tetragonal F8 K1 Re1 [P4/nmm]
functional: r2SCAN meta-GGA
valence-band separation Ev1 − Ev2: 0.00 eV

cubic Ba1 Cs1 F6 Rh1 [F-43m]
functional: r2SCAN meta-GGA
valence-band separation Ev1 − Ev2: 0.00 eV

monoclinic F8 O1 V2 [P2/c]
functional: r2SCAN+rVV10
valence-band separation Ev1 − Ev2: 0.00 eV

orthorhombic B5 F3 O7 Pb1 [Cmc21]
functional: r2SCAN meta-GGA
valence-band separation Ev1 − Ev2: 0.07 eV

CsGaBr3 [P21/c]
functional: r2SCAN+rVV10
valence-band separation Ev1 − Ev2: 0.00 eV

monoclinic Al1 As2 Cs3 [P21/c]
functional: r2SCAN+rVV10
valence-band separation Ev1 − Ev2: 0.00 eV

Y2O2S [Immm]
functional: r2SCAN meta-GGA
valence-band separation Ev1 − Ev2: 1.14 eV

monoclinic Ag1 O8 W2 Y1 [P2/c]
functional: r2SCAN meta-GGA
valence-band separation Ev1 − Ev2: 0.12 eV

monoclinic CaAl2Si3O10·2H2O [Cc]
functional: r2SCAN meta-GGA
valence-band separation Ev1 − Ev2: 0.00 eV

triclinic C11H6F5NO2 [P-1]
functional: r2SCAN+rVV10
valence-band separation Ev1 − Ev2: 0.07 eV

Fr2SnCl6 [Fm-3m]
functional: r2SCAN+rVV10
valence-band separation Ev1 − Ev2: 0.00 eV

SrAgBr2Cl [P21/m]
functional: r2SCAN+rVV10
valence-band separation Ev1 − Ev2: 0.01 eV

triclinic C16H16Cl2N4 [P-1]
functional: r2SCAN+rVV10
valence-band separation Ev1 − Ev2: 0.00 eV

C18H10F8 [P-1]
functional: r2SCAN+rVV10
valence-band separation Ev1 − Ev2: 0.99 eV

stenonite (Sr2Al(CO3)F5)
functional: r2SCAN meta-GGA
valence-band separation Ev1 − Ev2: 0.00 eV

Na3Sr3GaP4 [P63mc]
functional: r2SCAN+rVV10
valence-band separation Ev1 − Ev2: 0.14 eV